Simulation summary

[optPBE-vdW] Zr6SiSb2 [P-62m], (10-10) surface, 13.0 Å film: density of states within about 0.2 eV of the Fermi level = 0.833 states/eV per atom
[r2SCAN+rVV10] RbKMnF6 [F-43m], (110) surface, 8.8 Å film: net moment = 0.33 μB per atom